| Crystal | Symmetry | Method | Result |
|---|---|---|---|
| AsCeN$_{2}$Pa | I4mm | DFT-HSE06 | theoretical band-gap energy 0.69 eV |
| Sc6CrSb2 | P-62m | DFT-r2SCAN | mean Bader charge on scandium atoms 1.24 e; mean Bader charge on chromium atoms -3.11 e; mean Bader charge on antimony atoms -2.16 e |
| Ga$_{2}$Hf$_{3}$Zn$_{2}$ | Immm | DFT-r2SCAN | intraband plasma frequency 4.49 eV; root-mean-square Fermi velocity 5.17 ×10⁵ m/s; ρ$_{0}$ × λ 13.7 ×10⁻¹⁶ Ω m²; smallest intraband plasma frequency 2.87 eV; maximum plasma frequency 6.33 eV; figure of merit ρλ along the optimal transport axis 7.50 ×10⁻¹⁶ Ω m² |
| Al$_{3}$CuGe$_{2}$La$_{3}$ | P-62m | DFT-r2SCAN | reflectivity at 450 nm 56 %; reflectivity at 550 nm 57 %; reflectivity at 633 nm 57 %; reflectivity at 650 nm 57 % |
| LuCr4Am3O12 | Pm | r2SCAN+U shifted to the HSE06 gap | refractive index at 589 nm nearly normal to the ab plane 2.22; refractive index n at 3° from [100] (λ = 589 nm) 2.27; refractive index along the b axis at 589 nm 2.29 |
| Br$_{8}$CsH$_{2}$Tc | P-1 | r2SCAN+rVV10 | cesium electric field gradient (V$_{zz}$) -3.59 ×10²¹ V/m²; electric field gradient asymmetry η at the cesium nucleus 0.75; size of the Cs NMR quadrupolar coupling C$_{Q}$ 0.298 MHz; highest-frequency Cs NQR line 0.060 MHz; technetium electric field gradient (V$_{zz}$) -5.98 ×10²¹ V/m²; electric field gradient asymmetry η at the technetium nucleus 0.62 |
| Bi3NbO7 | P-1 | DFT-r2SCAN | number of 2p electrons per oxygen atom in filled states 5.0; band center ε_2p − E$_{VBM}$ of occupied O states -2.68 eV |
| HfP$_{6}$Y$_{5}$ | C2/m | DFT-r2SCAN | formation energy from the elements -1.80 eV atom⁻¹ |
| Br$_{8}$Ca$_{2}$NaY | P2/m | r2SCAN+rVV10 | closest Y–Br contact distance 2.78 Å; closest Ca–Br contact distance 2.82 Å; closest Na–Br contact distance 2.87 Å |
| Y2Pt | C2/m | DFT-r2SCAN | intraband plasma frequency 2.50 eV; root-mean-square Fermi velocity 3.12 ×10⁵ m/s; ρ$_{0}$ × λ 26.3 ×10⁻¹⁶ Ω m²; smallest intraband plasma frequency 1.61 eV; maximum plasma frequency 3.16 eV; figure of merit ρλ along the optimal transport axis 16.4 ×10⁻¹⁶ Ω m² |
| PrP3O9·3H2O | P-6 | DFT-r2SCAN | mean atomic volume 10.8 Å3/atom |
| BaC8 | P6/mmm | DFT-r2SCAN | mean Ba Bader volume 36.1 Å³; mean C Bader volume 9.6 Å³ |
| Ra$_{3}$SrTe$_{4}$ | Cmmm | DFT-HSE06 | theoretical band-gap energy 2.48 eV |
| TiTeSe | P3m1 | r2SCAN+rVV10 | titanium electric field gradient (V$_{zz}$) -2.18 ×10²¹ V/m²; electric field gradient asymmetry η at the titanium nucleus 0.00; size of the Ti NMR quadrupolar coupling C$_{Q}$ 13.0 MHz; highest-frequency Ti NQR line 2.79 MHz; tellurium electric field gradient (V$_{zz}$) -18.2 ×10²¹ V/m²; electric field gradient asymmetry η at the tellurium nucleus 0.00 |
| B$_{2}$CoV | Pnma | DFT-r2SCAN | formation energy from the elements -0.50 eV atom⁻¹ |
| Au$_{3}$In$_{4}$La$_{2}$Pd | P-4m2 | DFT-r2SCAN | reflectance trough wavelength 490 nm; reflectivity at the dip wavelength 40 % |
| BiO$_{6}$Rb$_{3}$Sb$_{2}$ | P-3m1 | r2SCAN with spin–orbit coupling | bandgap (r2SCAN, SOC included) 1.31 eV |
| Ba$_{2}$Br$_{2}$FH | P-4m2 | DFT-HSE06 | theoretical band-gap energy 4.87 eV |
| Mg$_{4}$PtSr | Pmma | DFT-r2SCAN | closest Mg–Pt contact distance 2.66 Å; closest Sr–Pt contact distance 3.15 Å |
| BaBiCu | P6$_{3}$/mmc | r2SCAN+rVV10 | barium electric field gradient (V$_{zz}$) -2.60 ×10²¹ V/m²; electric field gradient asymmetry η at the barium nucleus 0.00; size of the Ba NMR quadrupolar coupling C$_{Q}$ 14.8 MHz; highest-frequency Ba NQR line 7.41 MHz; copper electric field gradient (V$_{zz}$) 7.67 ×10²¹ V/m²; electric field gradient asymmetry η at the copper nucleus 0.00 |
| NiSnTe | Pmn2$_{1}$ | DFT-r2SCAN | resistivity × MFP, worst axis 28.3 ×10⁻¹⁶ Ω m² |
| RbTiSnCl6 | C2, No. 5 | r2SCAN+U+rVV10 | effective mass of electrons at an angle of 5° to the crystallographic a axis 7.3 m_0; effective electron mass at 5° to the ab-plane normal 22 m_0 |
| Cu$_{2}$Pt$_{3}$W | P4/mmm | DFT-r2SCAN | theoretical E$_{gap}$ with SO coupling 0.00 eV |
| AsGeLaRu$_{2}$ | I4mm | DFT-r2SCAN | compression modulus 127 GPa |
| NbS$_{3}$SeW | Pm | r2SCAN+rVV10 | shear modulus of elasticity 35.4 GPa; modulus of elasticity 87.4 GPa; Poisson's ratio ν 0.23; density 6.44 g/cc; hydrostatic bulk modulus 40.6 GPa; universal anisotropy index A^U 5.5 |
| Y3Ir2Ge3 | Cmcm | DFT-r2SCAN | real relative permittivity (n² − k²) at 633 nm 2.3; dielectric loss factor ε″ at 633 nm wavelength 14 |
| AgFeF4 | Pmna | r2SCAN+U | linear pressure coefficient of E$_{g}$ -53.1 meV/GPa; theoretical bandgap volume deformation potential α$_{V}$ 3.16 eV; theoretical volume deformation potential of the minimum direct band gap 3.05 eV; volume dependence of the magnetic moment, ∂ln m/∂ln V 0.02; hydrostatic bulk modulus 59.6 GPa |
| In$_{3}$Mg$_{4}$Pt$_{2}$ | C2/m | DFT-r2SCAN | mean Mg Bader volume 6.7 Å³; mean Pt Bader volume 33.9 Å³; mean In Bader volume 28.6 Å³ |
| C6H15BrN2O4 | P21 | DFT-HSE06 | theoretical band-gap energy 6.63 eV |
| Ac$_{2}$GaO$_{6}$Sc | Fm-3m | r2SCAN shifted to the HSE06 gap | photon energy at which the direct absorption coefficient reaches 10 μm⁻¹ 6.55 eV; linear absorption coefficient (direct transitions, 589 nm) 0.00 per μm; ideal PCE at 0.5 μm absorber thickness (direct transitions only) 0.0 % |
| MnNpO$_{6}$Ra$_{2}$ | Fm-3m | r2SCAN+U | electron DOS effective mass 6.7 m_0; conduction band effective density of states N$_{c}$ at room temperature 4.3e+20 per cm³; gap to the next-higher conduction band in the same spin channel 0.00 eV; energy offset to the CBM of the other spin channel 0.19 eV; hole effective mass 6.2 m_0; DOS effective mass m*$_{DOS}$ (holes) 15 m_0 |
| CrN$_{3}$Th$_{2}$ | Immm | r2SCAN with spin–orbit coupling | magnetocrystalline anisotropy constant 1.31 MJ/m³; magnetic anisotropy energy (MAE) 0.72 meV per magnetic atom |